First-principles data

compound; case; theory; remark; Ta 4f7/2 core-level binding energy (CLBE, Fermi-level reference, aligned to one measured peak) [eV]
adsorbate-free cubic-phase TaN(100) with structural distortion; "surface Ta atom (bonded to 5 N, and to I of the adsorbate; 0.6 Å below the adsorbate-free surface's top heavy atom; one of 2 alike) beside reacted SiH2I2 (split into H2ISi (on Ta) and I (on Ta)), adsorbed at a surface density of 0.65 × 10¹⁴ per cm²"; PBEsol ΔSCF on r2SCAN+rVV10 geometries; "its lab check passed, but had no case like this; the thin slab distorts; the surface is metastable, as it has a lower form; the slab is probably too thin, so it may be 0.4 eV off; its calibration, in a metal, may not carry over; other products may be lower"; 23.72